DFT results

With MN15, we obtain for SrAl2Te4 (space group P4/nbm) (-1% biaxial strain in the (110) plane) a calculated electronic band gap of 3.51 eV.
With HSE, we obtain for Cu3AlGa2S6 (space group C2/m) a calculated electronic band gap of 1.83 eV.
Calculations on ZnMg3SeTeS2 (space group No. 25) with HISS yield a calculated electronic band gap of 2.78 eV.
Calculations on NbCo (space group No. 51) with GGA-PBEsol yield a calculated electronic band gap of 0.00 eV.